First-principles data

Q: What does DFT-r2SCAN give for tetragonal ReCrCe2N6 (space group I4mm)?
A: The volume per atom is 11.5 Å³ per atom.

Q: What does DFT-r2SCAN give for KCu2O2 (space group Cmcm)?
A: The volume per atom is 14.2 Å³ per atom.

Task: estimate the r²SCAN+rVV10 result for trigonal sodium lanthanum disulfide (space group P-3m1).
Answer: net magnetization 0.00 Bohr magnetons per atom

Task: estimate the r²SCAN+rVV10 result for rhombohedral RbFrI2 (space group R-3m).
Answer: volume per atom 53.9 Å³ per atom

Task: estimate the DFT-r2SCAN result for tetragonal MoCu2Se4 (space group I-42m).
Answer: volume per atom 24.5 Å³ per atom

Task: estimate the DD-r²SCANH with spin-orbit coupling result for monoclinic ZrLi2Br4Cl2 (space group Cc).
Answer: calculated band gap E_g 5.26 eV

Q: What does DD-r²SCANH with spin-orbit coupling give for cubic ScCuCs2Cl6 (space group Fm-3m)?
A: The excess of the smallest direct bandgap over the fundamental bandgap at the DD-r2SCANH level is 0.08 eV.

Task: estimate the r²SCAN+U result for rhombohedral VMnLi2F6 (space group R3).
Answer: maximum local moment m_max 4.23 μB, μ_0M_s 0.21 T and energy by which FM order is favored over the best competing order -9 meV per magnetic atom